HSE06 run on monoclinic I5In2Tl3(100) surface [C2/m], thickness t = 14.0 Å (remark: doubtful: the cells may differ in a second way, such as a distortion that only some of them made, so their differences needn't come from the stated change) finished: calculated band gap = 2.67 eV
LDA run on Nb2W5C7 [P-6m2] finished: D(E) averaged from about 0.4 eV below to about 0.4 eV above E_F = 0.347 states/eV per atom
r2SCAN run on tetragonal CuHfTi(110) surface [P4/nmm], thickness t = 10.8 Å finished: D(E) averaged from about 0.2 eV below to about 0.2 eV above E_F = 0.992 states/eV per atom
r2SCAN run on monoclinic CGe6Si6Sn [Cm], arsenic on the germanium site (site 6 of 6), on 1 of 18 sublattice sites finished: a = 16.62 angstrom, cell length b = 3.881 angstrom, lattice parameter c = 9.444 angstrom, average distance from the dopant site to its 4 nearest neighbors = 2.506 angstrom, lattice volume change on a per-atom basis = -0.040 %
HSE06 run on tetragonal AgHg2InTe4 [I-42m], antimony on the tellurium site, on 1 of 16 sublattice sites finished: energy of substitution = 1.34 eV
r2SCAN run on orthorhombic Al5Fe6Mn [Cmmm] (remark: doubtful: it relaxed to a cell whose proportions differ from the given one's by over 8%) finished: atomic volume = 12.7 Å3/atom
PBEsol run on CaMgPt2Al [I-4m2], (100) surface, 6.1 Å film (remark: doubtful) finished: D(E) averaged from about 0.2 eV below to about 0.2 eV above E_F = 0.326 states/eV per atom
HSE06+D3 run on monoclinic BrCl2Tl [Cm], sheet, number of layers: 1 finished: energy of cleavage = 0.12 J/m2